crystal; symmetry; case; theory; remark; result
wurtzite AlN alloyed with La at 16.7% of the cation sites; -; (0001) film, equibiaxial strain -3%, one SQS realization (Al40La8N48), single polarization domain; LDA; not checked against measurements; "elastic constant C11 301 GPa; elastic constant C12 169 GPa; elastic constant C13 118 GPa; elastic constant C33 347 GPa; elastic constant C44 64 GPa"
amorphous ternary oxide containing indium and zinc in a mole ratio of 1 to 5; -; "O atom (of a hydroxyl; neighbours Zn at 2.00 Å (which has 3 O), Zn at 2.01 Å (4 O), Zn at 2.02 Å (4 O); H at 1.021 Å; 1.02 Å from the defect) at interstitial H (charge -1; as a hydroxyl; nearest metals Zn at 2.4 Å, Zn at 2.5 Å, Zn at 2.5 Å, Zn at 2.6 Å and Zn at 2.7 Å)"; LAK on r2SCAN geometries; "such values missed their lab check; a learned potential made the glass; metals trap two of the electrons, and in HSE06 such forms are almost never as stable as charge +1; includes a lasting rearrangement of the glass; the sign means little, as η is near 1"; "quadrupole coupling C_Q of ¹⁷O 3.31 MHz; field-gradient asymmetry η 0.91"
gas-phase reaction Si(CH3)2(N(CH3)2)2 + Si(OH)(NH2)3 → Si(CH3)2(N(CH3)2)(OSi(NH2)3) + HN(CH3)2; -; "second reactant: a molecular model of a silanol on nitride; surface modeled: silicon nitride"; ωB97X-D3(BJ); -; "Si-N distance (reacting bond in the first reactant) 1.73 Å; Si-N Mayer bond order (reacting bond in the first reactant) 1.09; Hirshfeld charge on the Si in the first reactant 0.43 e; H-O distance (reacting bond in the second reactant) 0.96 Å; H-O Mayer bond order (reacting bond in the second reactant) 0.94"
the gas-phase dissociative electron attachment e⁻ + TeO2Cl → TeOCl + O⁻; -; -; CCSD(T)//ωB97X-D3(BJ); not checked against measurements; thermochemical threshold energy at 0 K 0.96 eV
antipolar o-HfO2 (100) film (Pbca, freestanding, 6 cation layers thick); -; hkl in the 10.0 × 5.2 × 5.0 Å cell setting, 4 H2O/26 Å² adsorbed on each face; HSE06 on r2SCAN+rVV10 geometries; the same calculation in r2SCAN+rVV10 missed its lab check; "surface energy (mean of both faces, relative to the crystal and free H2O at 0 K) -0.64 J/m²; energy change from the bare film (per H2O taken up, negative if favorable) -1.064 eV"
α-aluminium oxide; No. 167; Cl replacing O neighboring Cl replacing O, defect charge of +2; r2SCAN; such values missed their lab check, which had only other elements; initial-state Al 2p binding-energy shift from the perfect crystal (one atom 4.3 Å from the defect's centre) 0.73 eV
Ru_4/IrO2(110) (clean surface); -; most favorable adsorption geometry found, cluster unreacted with the surface; PBEsol; "the same calculation in r2SCAN+rVV10 missed its lab check; the thin slab distorts"; "energy per atom relative to the bulk metal 1.56 eV; binding energy per atom against free atoms (positive if bound) 6.20 eV; energy to split into adsorbed clusters of 2 and 2 atoms 1.99 eV"
amorphous ternary oxide containing indium and zinc in a mole ratio of 1 to 2; -; "Zn atom (neighbours O at 2.02, 2.04, 2.07, 2.11 and 2.13 Å; nearest metal Zn at 2.81 Å; 3.73 Å from the defect) at interstitial H (charge 0; as H on metal; nearest metals Zn at 1.7 Å, In at 2.1 Å, In at 2.5 Å, Zn at 2.9 Å and Zn at 3.0 Å)"; HSE06 on r2SCAN geometries; "a learned potential made the glass; the structure isn't a minimum in HSE06; this form is never the stable one in HSE06"; "net s spin on the atom (in its PAW sphere) -0.002 electrons; net p spin on the atom (in its PAW sphere) 0.000 electrons; net d spin on the atom (in its PAW sphere) 0.004 electrons"
methylated a-SiO2 representing SiOCH, with surface densities of 2.8 nm⁻² for Si-CH3 and 1.4 nm⁻² for OH; -; bis(ethylcyclopentadienyl)ruthenium adsorbed, 10 Pa gas pressure, 1.45 nm² cell; transition-state theory on HSE06-D3(BJ)//r2SCAN+rVV10; "not checked against measurements; one patch of a glass that a learned potential made; the slab may have a lower form"; log10 of the equilibrium fractional coverage by the intact molecule, ignoring reactions (250 °C) -4.8
gas-phase reaction Al(CH3CH(CH2)CH3)2Br → Al(CH3CH(CH2)CH3)(CH3CHCH2)Br + CH3; -; -; a collision-limit estimate on r2SCAN-D4//PBE0-D3(BJ) with Lindemann falloff; not checked against measurements; log10 of an upper bound on the rate constant in s⁻¹ (300 °C, in 100 Pa of N2) -6.7
gaseous CoOBr; -; name: bromooxocobalt; ωB97M-V//ωB97X-D3(BJ); -; "Co 3d share of the extra electron's orbital in the relaxed anion 57 %; Co 4s share of the extra electron's orbital in the relaxed anion 32 %; O 2p share of the extra electron's orbital in the relaxed anion 10 %; root-mean-square radius of the extra electron's orbital in the relaxed anion 1.3 Å"
gaseous Zn(NEtMe); -; name: (ethylmethylamido)zinc; ωB97M-V without VV10//ωB97X-D3(BJ); not checked against measurements; mean static electronic polarizability 12.6 Å³